{"compound": "3C-SiC", "space_group": "F-43m", "system": "Ni on Si's site, charge +2, no free-carrier scattering, 1e20 defects/cm³", "method": "HSE06 (partly with r2SCAN force constants) + T-matrix and Boltzmann transport", "remark": "the same calculation in r2SCAN missed its lab check on dopants that give free carriers; the defect's scattering is probably a little low; may not be converged in the phonon mesh; from a small supercell, whose images affect the defect strongly", "lattice thermal conductivity κL at 200 K [W/(m·K)]": 378, "lattice thermal conductivity κL at 400 K [W/(m·K)]": 196, "lattice thermal conductivity κL at 600 K [W/(m·K)]": 139}
{"compound": "a-InGaZnO4 at a low density of 4.75 g/cm³", "system": "Zn atom (bonded to 4 O; 3.67 Å from the defect) at an O vacancy (charge 0; the missing O was bonded to 1 In, 2 Ga and 1 Zn; nearest metals Ga at 1.6 Å, In at 2.1 Å, Ga at 2.2 Å, Zn at 2.5 Å and Ga at 2.9 Å)", "method": "LAK on r2SCAN geometries", "remark": "such values missed their lab check; a learned potential made the glass", "⁶⁷Zn quadrupolar coupling constant C_Q [MHz]": 16.3}
{"compound": "amorphous HfO2", "system": "one H2 molecule", "method": "r2SCAN on r2SCAN+rVV10 geometries", "remark": "not checked against measurements; a learned potential made the glass; for the intact gas, which may also react with the glass", "dissolution energy at the most favourable site (referenced to the free gas, negative for binding, 5-cell median) [eV]": 0.34}
{"compound": "an isolated pair of neutral N and Fe atoms", "system": "lowest electronic state found", "method": "scalar-relativistic r2SCAN", "HOMO energy at 0.125 Å [eV]": -5.34, "HOMO energy at 0.15 Å [eV]": -5.22, "HOMO energy at 0.2 Å [eV]": -4.46, "HOMO energy at 0.25 Å [eV]": -4.24, "HOMO energy at 0.3 Å [eV]": -4.35, "HOMO energy at 0.35 Å [eV]": -4.53}
{"compound": "H–Si(110) (every top-layer Si singly H-terminated)", "system": "reaction Si-H* + SiHCl3 → Si-Cl* + SiH2Cl2, 1.25 nm² slab cell, gas phase at 10 Pa", "method": "transition-state theory on HSE06-D3(BJ)//r2SCAN+rVV10", "remark": "r2SCAN+rVV10 missed its lab check on sticking probabilities", "log₁₀ of the net reaction rate per surface site (s⁻¹) at 150 °C, side reactions ignored": -18.3, "log₁₀ of the net reaction rate per surface site (s⁻¹) at 250 °C, side reactions ignored": -14.8, "log₁₀ of the net reaction rate per surface site (s⁻¹) at 350 °C, side reactions ignored": -12.4, "log₁₀ of the net reaction rate per surface site (s⁻¹) at 450 °C, side reactions ignored": -10.6}
{"compound": "La-incorporated HfO2/SiO2 on Si(001)", "system": "O atom (bonded to 2 Si at 1.59 to 1.60 Å with an angle of 147°; 3.1 Å into the amorphous SiO2 from the Si/SiO2 interface at the channel's lower face) in a stack", "method": "r2SCAN ΔSCF on HSE06 geometries", "remark": "atoms' shifts narrowly missed their lab check; one small model of the interface", "O 1s CLS (ref. mean BE inside a-SiO2 on the upper channel surface) [eV]": -0.18}
{"compound": "beta-Ga2O3", "space_group": "C2/m", "system": "interstitial N, net spin 1 μB at charge +4 and 0 μB at charge +3", "method": "r²SCAN", "remark": "the same atoms are lower as another defect; one charge would lose its carrier to a band", "ΔQ (+4/+3) [amu^½ Å]": 2.71, "ΔR_max between charge states +4 and +3 [Å]": 0.20}
{"compound": "aqueous conversion of [TeO(OH)2(H2O)] (seesaw, singlet) to [TeO(OH)2] (trigonal pyramidal, singlet)", "system": "atom balance closed with H2O(liq)", "method": "r2SCAN-D4/SMD//B3LYP-D4 with no outer waters", "remark": "not checked against measurements", "standard-state Gibbs free energy change (25 °C) [kJ mol⁻¹]": -5.8}
{"compound": "RuSi", "space_group": "Pm-3m", "system": "jump of one host Si atom into a neighboring Si vacancy, 2.91 Å jump with fractional vector 1, 0, 0", "method": "r²SCAN", "remark": "not checked against measurements", "saddle-point energy relative to the initial state [eV]": 1.91}
{"compound": "bare Ir(111) surface", "system": "N atom (bonded to 2 C and Hf, and to Ir of the surface; one of 2 alike) of intact adsorbed Hf(NMe2)4, θ = 0.98 nm⁻²", "method": "RPBE ΔSCF on r2SCAN+rVV10 geometries", "remark": "not checked against measurements", "BE(N 1s) + Φ(adsorbate-free surface) − BE(N 1s, N bonded to 2 C and Hf in Hf(NMe2)4 gas) [eV]": 0.49}
{"compound": "beta-silicon nitride", "system": "substitutional As on the N site, charge -1, spin 1/2, on the N site with 3 Si at a mean 1.74 Å, about C1 symmetry, nucleus: Si with 4 N at 1.71 to 1.74 Å, 3.2 Å from the atom with the most spin", "method": "PBEsol on HSE06 geometries", "remark": "this charge is never the stable one; the isotropic part lacks core polarization", "²⁹Si a_iso [MHz]": -122, "²⁹Si dipolar hyperfine coupling T (A∥ = a_iso + 2T) [MHz]": -6.51}
{"compound": "Y (single atom) / free-standing pristine hexagonal SiO2 bilayer", "method": "r2SCAN+rVV10", "remark": "not checked against measurements; the path didn't fully converge", "activation energy for penetration of the sheet from its lowest-energy site [eV]": 2.18}